With r²SCAN, we obtain for NbMo8 (No. 139) an average Bader volume of Nb of 14.4 Å3 and an average Bader volume of Mo of 16.1 Å3.
Calculations on Sc2ZrAg (No. 44) with r²SCAN yield a real dielectric function ε_1(633 nm) of -2.4 and an imaginary part of the relative permittivity at 633 nm of 21.
Calculations on LaFeGe2 (No. 2) with r²SCAN yield a mean Bader charge on lanthanum atoms of 1.50 e, a mean Bader charge on iron atoms of 0.02 e and a mean Bader charge on germanium atoms of -0.76 e.
With r²SCAN, we obtain for FeNi2Ir (No. 123) an ε″ (interband, 0.5 eV) of 47, an ε″ (interband, 0.75 eV) of 41, an ε″ (interband, 1 eV) of 53, an ε″ (interband, 1.25 eV) of 40, an ε″ (interband, 1.5 eV) of 40 and an ε″ (interband, 2 eV) of 35.
Calculations on NiSnP (No. 14) with r²SCAN yield an electric field gradient V_zz at Ni of -3.22 ×10²¹ V/m², an EFG asymmetry (Ni) of 0.23, a Ni quadrupolar coupling magnitude of 12.6 MHz, a highest zero-field quadrupole resonance frequency of the Ni nuclei of 6.35 MHz, an electric field gradient V_zz at Sn of 7.35 ×10²¹ V/m² and an EFG asymmetry (Sn) of 0.61.
With HSE, we obtain for Li2PbTcCl8 (No. 2) a calculated E_gap of 2.64 eV.
With r²SCAN, we obtain for YZnAlGe2 (No. 156) a per-atom electron population of the occupied Y(4d) states of 2.0, an E_F-referenced center of mass of the occupied Y 4d partial DOS of -3.09 eV, a per-atom electron population of the occupied Zn(3d) states of 10, an E_F-referenced center of mass of the occupied Zn 3d partial DOS of -7.82 eV, a per-atom electron population of the occupied Al(3p) states of 2.0 and an E_F-referenced center of mass of the occupied Al 3p partial DOS of -4.97 eV.
With r²SCAN, we obtain for Ra2MgRuO6 (No. 225) a wavelength of the reflectance dip of 490 nm and a minimum reflectance of the dip of 23 %.